crystal; symmetry; system; functional; remark; result
Ta3Al; -; (010)-oriented slab, about 10 Å thick (on the ordered crystal's own axes), with In for the outermost Al; HSE06; -; DOS near EF (about ±0.2 eV) 0.740 states/eV per atom
LaHg2Zn; Fm-3m; Sn_Zn, 1 in 8; PBEsol; doubtful; substitution energy -0.48 eV
SnGe3S2Se2; R3m; neutral Sn_Ge (site 3 of 3), 32-atom cell; PBEsol; -; "average outward breathing displacement of the defect's nearest neighbours 0.087 angstrom; maximum host-atom displacement Δr_max 0.114 angstrom"
K2SrZn2S4; C2/m; O substituting for S (3-fold site), 1 in 24; PBEsol; -; "theoretical largest gap near EF 1.973 eV; theoretical gap between the highest occupied and lowest unoccupied levels 1.973 eV"
BeZnCuGaSe4; I-4; -; PET-OMAD-S (machine-learned potential); -; "G_Hill 33.33 GPa; Young's modulus (Voigt–Reuss–Hill average) 85.95 GPa; frequency of the highest optical mode at Γ in the computed cell 477.4 cm^-1; ΔE_mix vs. I-42m Be2CuGaSe4 and I-42m Zn2CuGaSe4 -1.839 meV atom⁻¹; Poisson's ratio (Voigt–Reuss–Hill average) 0.289; polycrystalline longitudinal elastic wave velocity vl 4.594 km/s"
Mg2CuInS4; I-42m; (100) face, 5.6 Å film; HSE06; -; "mean NN distance 2.380 angstrom; distance between the top and bottom atomic planes of the slab 5.306 angstrom; shortest interatomic distance 2.138 angstrom"
TaW3SSe7; Pm; neutral Se_i, 24-atom cell; r2SCAN; doubtful: the cells may differ in a second way, such as a distortion that only some of them made, so their differences needn't come from the stated change; DOS near EF (about ±0.4 eV) 0.233 states/eV per atom
TiVCrMn; F-43m; (110) face, 6.2 Å film; LDA; doubtful; electron work function 4.77 eV